DFT results

Within PBE, HfTaB4 [P6/mmm] is found to have a formation energy of -0.84 eV/atom.
CsVF3 [P63/mmc] (transition: Néel) was studied in r2SCAN+U fit to orders, mean field, where its mean-field Néel temperature by the fit to orders equals 629 K.
YbBrCl [Pnma] was studied in r2SCAN+rVV10, where its density equals 6.74 g/cm³, its energy above competing phases equals 4 meV/atom and its cohesive energy equals 4.11 eV/atom.
Cs4RaU3O12 [Im-3] was studied in HSE06, where its computed least direct gap equals 4.02 eV.
Within PBE, CsCu2F6 [I41/amd] is found to have a density of 4.42 g/cm³, an energy above competing phases of -40 meV/atom, a cohesive energy of 3.48 eV/atom and a states at Fermi level of 0.38 per eV per atom.
Within r2SCAN, ZnAl2SiP4 [Pc] is found to have a magnetic moment of 0.00 μB/atom.
LiBF4 [I-42m] was studied in HSEsol, where its computed band gap equals 10.91 eV.
Within r2SCAN, GdPaO4 [I41/amd] is found to have a shear modulus of 83 GPa and a Young's modulus of 221 GPa.
Within HSEsol, RbHgAuI6 [I-4m2] is found to have a magnetic moment of 0.00 μB/atom.
CuNbO3 [C2/m] was studied in PBE, where its density equals 4.68 g/cm³, its energy above competing phases equals 24 meV/atom and its cohesive energy equals 5.94 eV/atom.
Within r2SCAN+rVV10, KFeI4 [P4/nbm] is found to have an energy above competing phases of 32 meV/atom.
GeS2 [P-3m1] was studied in PBE, where its density equals 3.17 g/cm³, its energy above competing phases equals 137 meV/atom and its cohesive energy equals 3.49 eV/atom. When GeS2 (phase not stated) is measured, the density is 2.942 g/cm³ and the cohesive energy is 3.63 eV per atom (heats of formation).